At the WC level, SrRh2O6 [P-31m] shows a net moment of 0.05 μB per atom.
According to DFT (r2SCAN), Sr3FeNb2O9 [P-3m1] has a net moment of 0.27 μB per atom.
At the DFT-PBEsol level, CdVF6 [Fm-3m] (ferromagnetic) shows a largest spin moment on one atom of 0.828 μB.
At the hybrid DFT (HSE06) level, CrZn3 [I4/mmm] shows an energy of formation of 0.00 eV per atom.